First-principles data

Formula & Symmetry & Case & Functional & Remark & Result & measured \\
\hline
AlAgSiTe4 & I-4 & - & TASK & - & calculated excess of the least direct gap over the band gap in TASK 0.53 eV & - \\
MoO2Br2 & Cc & - & Boltzmann equation in r²SCAN+D4 & - & share of the lattice thermal conductivity that is tunnelling between modes at 300 K by the Boltzmann equation in r2SCAN 5.94 %; mean lattice thermal conductivity at 300 K by the Boltzmann equation in r2SCAN 2.11 W/(m K); mean width of the phonons, as a share of their frequency, in r2SCAN with dispersion forces at 300 K 2.4 %; lattice thermal conductivity in its worst direction at 300 K by the Boltzmann equation in r2SCAN 0.49 W/(m K); ratio of the lattice thermal conductivity in r2SCAN with dispersion forces at 300 K in the best direction to that in the worst 6.76 & - \\
AlGeO3 & P-31m & temperature: 300, mass of: Ge, mass: 27.0 & Boltzmann equation in r²SCAN, with Ge's mass set to 27 & - & share of the lattice thermal conductivity that is tunnelling between modes at 300 K by the Boltzmann equation in r2SCAN, with one element's mass changed 1.21 %; share of the heat-carrying phonons' scattering that is by four-phonon collisions at 300 K by the Boltzmann equation in r2SCAN, with one element's mass changed 2.0 %; free path beyond which half of the heat is carried at 300 K by the Boltzmann equation in r2SCAN, with one element's mass changed 145.4 nm; lattice thermal conductivity along a at 300 K by the Boltzmann equation in r2SCAN, with one element's mass changed 64.62 W/(m K); lattice thermal conductivity along b at 300 K by the Boltzmann equation in r2SCAN, with one element's mass changed 64.62 W/(m K); lattice thermal conductivity along c at 300 K by the Boltzmann equation in r2SCAN, with one element's mass changed 35.13 W/(m K) & - \\
scandium indium sulfide (ScIn3S6) & R3 & - & Boltzmann equation in r²SCAN & - & share of the lattice thermal conductivity that is tunnelling between modes at 300 K by the Boltzmann equation in r2SCAN 9.00 %; ratio of the best direction's lattice thermal conductivity to the worst's at 300 K by the Boltzmann equation in r2SCAN 1.19; lattice thermal conductivity in its worst direction at 300 K by the Boltzmann equation in r2SCAN 2.61 W/(m K); mean width of the phonons, as a share of their frequency, at 300 K by the Boltzmann equation in r2SCAN 3.00 %; mean lattice thermal conductivity in r2SCAN at 300 K 2.77 W/(m K) & - \\
LiPaPd6 intermetallic & P4/mmm & - & r²SCAN, from the Fermi surface & - & mean plasma frequency 3.65 eV & - \\
lanthanum cerium oxide (La4Ce7O20) & P-1 & - & HSE06 & - & calculated band gap 3.6 eV & - \\
lithium cobalt oxide (LiCo8O16) & P-1 & - & r²SCAN+U+rVV10 & the magnetic order is undecided & net moment 0.0 μB per atom & - \\
ordered Cd0.8Zn0.2S & Cmc21 & - & r²SCAN & - & calculated band gap 1.8 eV & - \\
lanthanum tin oxide (La3SnO) & Pm-3m & - & r²SCAN, with independent particles & - & film's extinction coefficient k at 193 nm 1.75; film's refractive index n at 193 nm 0.92; thickness for an optical density of 3 at 193 nm 65 nm & - \\
Pr12Ni6Zn intermetallic & Im-3 & - & r²SCAN & - & shear modulus 17 GPa; Young's modulus 46 GPa & - \\
Cr3S4-type Ti2FeS4 & - & - & r²SCAN & - & volume 17 Å³ per atom & - \\
chalcopyrite cadmium germanium phosphide & I-42d & - & HSE06 & - & calculated least direct gap 1.68 eV; density 4.56 g/cm³; energy above competing phases -13 meV/atom & band gap = 1.8 eV, density = 4.62 g/cm³ (chalcopyrite, from lattice constants) \\
GdPd intermetallic & Cmcm & - & r²SCAN & the magnetic order is undecided & largest atomic moment 7.13 μB; magnetisation 1.89 T; lead of parallel spins over the best other order 2 meV per magnetic atom & saturation magnetisation = 2.02 T (CrB type, polycrystal, 3.95 K, vibrating sample magnetometer) \\
wolframite-type scandium niobate & P2/c & - & HSE06 & without LO-TO splitting & top optical phonon 837 cm⁻¹ & - \\
Mg2VO3 & P-3m1 & temperature: 300 & HSE06 & - & share of the heat-carrying phonons' scattering that is by four-phonon collisions at 300 K by the Boltzmann equation in HSE06 7.1 %; free path beyond which half of the heat is carried at 300 K by the Boltzmann equation in HSE06 25.8 nm & - \\
barium copper oxide (BaCu2O2) & I41/amd & - & a thermal average over PBEsol's bands (fitted to HSE06's) & - & electrons' conductivity mass on HSE06's bands 0.389 mₑ & - \\
ordered Mg0.5Cd0.5Ag3 & Pmm2 & - & r²SCAN & - & bulk modulus 92 GPa & - \\
Ta2TeSe2 & P21/m & - & r²SCAN+rVV10 & - & net moment 0.0 μB per atom & - \\
stannite-type GaZn2CuS4 & - & - & r²SCAN+rVV10 & - & density 4.31 g/cm³; energy above competing phases 3 meV/atom; cohesive energy 3.68 eV/atom & - \\
strontium iron palladium oxide (Sr2FePdO6) & R-3 & - & Boltzmann equation in r²SCAN+U & without scattering by electrons or spins; metallic, and in good metals electrons carry most of the heat; the lattice part leaves out scattering by electrons, so may be too high & ratio of the best direction's lattice thermal conductivity to the worst's at 300 K by the Boltzmann equation in r2SCAN+U 1.10; lattice thermal conductivity in its worst direction at 300 K by the Boltzmann equation in r2SCAN+U 1.56 W/(m K); mean lattice thermal conductivity in r2SCAN+U at 300 K 1.62 W/(m K) & - \\
Al2BeSiN4 & I-42m & temperature: 300 & HSE06 & - & lattice thermal conductivity in its best direction at 300 K by the Boltzmann equation in HSE06 126.75 W/(m K); mean lattice thermal conductivity with one isotope of each element at 300 K by the Boltzmann equation in HSE06 115.27 W/(m K); share of the heat-carrying phonons' scattering that is by four-phonon collisions at 300 K by the Boltzmann equation in HSE06 2.3 %; free path beyond which half of the heat is carried at 300 K by the Boltzmann equation in HSE06 135.3 nm; lattice thermal conductivity along a at 300 K by the Boltzmann equation in HSE06 107.74 W/(m K); lattice thermal conductivity along b at 300 K by the Boltzmann equation in HSE06 107.74 W/(m K) & - \\
Hf3Tc2In & P4/mmm & - & r²SCAN & - & calculated band gap 0.0 eV & - \\
Mo3Al2Si4 & C222 & spin-orbit: if heavy & isotropic Eliashberg theory in r²SCAN & - & superconducting temperature by isotropic Eliashberg theory 0.4 K & - \\
YFe2Al10 intermetallic & Cmcm & - & LDA & - & density 4.05 g/cm³; energy above competing phases -5 meV/atom; states at Fermi level 0.31 per eV per atom & - \\